Simulation summary

Formula, Case, Method, Remark, Result
interstitial C at the asymmetric 52.2° grain boundary (3 -4 0)/(2 -11 10) (Σ75) in bcc Mo, "site ranked 1 of 140 from the most stable by a learned potential, 0.67 solute atoms per nm²", PBEsol + Landauer transport, the same calculation in r2SCAN missed its lab check on pure metals' clean boundaries, solute contribution to the specific grain boundary resistance 0.020 fΩ m²; Sharvin-corrected specific resistance 0.926 fΩ m²; ⟨R⟩ for electrons impinging from the (3 -4 0) grain 53.3 %; ⟨R⟩ for electrons impinging from the (2 -11 10) grain 52.6 %; G/A (Landauer) 0.5719 ×10¹⁵ S/m²
"O atom occupying a grain-boundary interstice in hcp Ru, asymmetric 86° boundary, (8 -9 1 5)/(4 -3 -1 -15)", "MLFF-screened site, rank 1 out of 143 counting from the most stable, areal solute concentration 0.97 atoms/nm²", r2SCAN + Landauer transport, this method missed its lab check on pure metals' clean boundaries, solute contribution to the specific grain boundary resistance 0.037 fΩ m²; Sharvin-corrected specific resistance 0.851 fΩ m²; ⟨R⟩ for electrons impinging from the (8 -9 1 5) grain 55.4 %; ⟨R⟩ for electrons impinging from the (4 -3 -1 -15) grain 61.1 %; G/A (Landauer) 0.6844 ×10¹⁵ S/m²